DFT results

r2SCAN+rVV10 gives CsLi2Br3 in Immm a volume of 28.3 Å³ per atom. r²SCAN predicts that MnFe2Al5 in I4/mmm has a volume of 13.5 Å³ per atom. r2SCAN+U predicts that FeSbO3F in Amm2 has a volume of 11.9 Å³ per atom. r2SCAN+U gives YMn7O12 in Im-3 a volume of 10.3 Å³ per atom.